Formula; System; Functional; Remark; Result
HCOOH* → HCO* + OH* on CO-precovered Ir(211) (9.1 CO/nm²); 1.09 nm² of surface per periodic cell; harmonic transition-state theory on optB88-vdW//rev-vdW-DF2; the same calculation in rev-vdW-DF2 missed its lab check on clean surfaces' barriers; "log10 of the forward rate constant in s⁻¹ (200 °C) 0.8; log10 of the forward rate constant in s⁻¹ (300 °C) 3.0; log10 of the forward rate constant in s⁻¹ (400 °C) 4.5; log10 of the backward rate constant in s⁻¹ (300 °C, per site at unit coverages) 7.0; log10 of the reaction probability per collision from the gas (300 °C, if the layer doesn't block it) -9.1"
elementary step N2H4* → NH2NH* + H* on EtCp-covered Rh(111) (1.9 EtCp nm⁻²); 1.57 nm² of surface per periodic cell; harmonic transition-state theory on RPBE//rev-vdW-DF2; -; "log10 of the forward rate constant in s⁻¹ (200 °C) 2.1; log10 of the forward rate constant in s⁻¹ (300 °C) 3.9; log10 of the forward rate constant in s⁻¹ (400 °C) 5.1; log10 of the backward rate constant in s⁻¹ (300 °C, per site at unit coverages) 3.2"